DFT results

Crystal	Space group	System	Method	Result
O4 Si1 Sn1	C222<sub>1</sub>	P substitutional on O (site 1 of 2), 12.5% P	PBEsol	unit-cell parameter a 7.563 Å; lattice constant b 7.669 Å; unit cell dimension c 7.472 Å; average nearest-neighbor distance at the doped site 2.238 Å; atomic volume change ΔΩ/Ω<sub>0</sub> 10.36 %
Sc2InAlO6	R3	-	r2SCAN	unit-cell parameter a 5.259 Å; unit cell dimension c 13.87 Å